Computed values

## amorphous SiO2 surface bearing 4.1 OH groups per nm², reaction O-H* + HfCpCl3 → O-Hf(C5H5)Cl2* + HCl (HfCpCl3 = trichloro(cyclopentadienyl)hafnium) at a full inhibitor layer of acetic acid (bound by AcOH + OH* → C2H3O2* + H2O; 3.4 per nm²), surface cell area 1.45 nm², p = 10 Pa
transition-state theory on ωB97M-V//r²SCAN+rVV10 results
remark: not checked against measurements; an unconfirmed saddle; one patch of a glass that a learned potential made; the slab has a lower form; with estimated vibrations
lg(k/s⁻¹) for the reaction starting from the adsorbed state, 250 °C: -0.5

## BuPO3H2 adsorbed on hydroxylated α-Al2O3(0001), with 15.3 bridging OH per nm², adsorbed without dissociation, 0.73/nm²
r²SCAN+rVV10 results
deformation energy of the surface: 0.61 eV
adsorbate deformation energy: 0.45 eV
interaction term of the adsorption energy, with adsorbate and surface in their deformed geometries: -2.64 eV
nonlocal vdW term of the adsorption energy: -0.34 eV